DFT results

Calculations on trigonal Sn₆O in #162 with LDA (VWN) yield a calculated band gap of 0.00 eV. With DFT (PBEsol), we obtain for K2TeBr4I2 in I4/m (+1.5% biaxial strain in the (001) plane) a calculated band gap of 1.71 eV. With hybrid DFT (HSE06), we obtain for MgCd3F8 in Immm a calculated band gap of 5.56 eV. With DFT (r2SCAN), we obtain for monoclinic As₃PS₆ in #6 a calculated band gap of 0.78 eV. With hybrid DFT (HSE06), we obtain for tetragonal GaAuS₂ in #122 (lattice fixed to that of AgGaS₂) a calculated band gap of 0.96 eV. Calculations on monoclinic CdAu₂SiSeTe₃ in #8 (lattice fixed to that of Ag₂CdSiSeTe₃) with DFT (r2SCAN) yield a calculated band gap of 0.28 eV. Calculations on hexagonal Sr₃Na₃AsSb₂ in #189 (pressure: 6 GPa) with DSH yield a calculated band gap of 1.90 eV. Calculations on monoclinic Ba₅Te₃SSe in #8 (strained +1.8% in shear between [001] and [010]) with hybrid DFT (HSE06) yield a calculated band gap of 2.34 eV.